Simulation summary

Formula; Symmetry; Method; Incompressibility [GPa]
orthorhombic Mo2WO9; #65; r²SCAN; 182